DFT results

## L12 TaRh3 (Pm-3m, no. 221), (111) surface, film thickness 4.4 Å
hybrid DFT (HSE06) results
calculated band gap E_g: 0.00 eV